Calculated properties

When Hf at the Sc position in AlIrSc2 (Fm-3m, cubic) (1-in-16 replacement) is calculated with r2SCAN, the ΔE_sub is 0.35 eV.
When a neutral Ni vacancy (next to 11 Ni and 1 Sb) in Ni8Sb (I4/mmm, tetragonal) (27-atom supercell) is calculated with LDA, the electronic DOS in a window of about ±0.4 eV centered on the Fermi energy is 1.623 states/eV per atom, the spin polarisation of the electronic states near the Fermi level is -17.46 %, the total spin magnetic moment of the cell is 4.205 μ_B and the maximum local spin moment is 0.350 μ_B.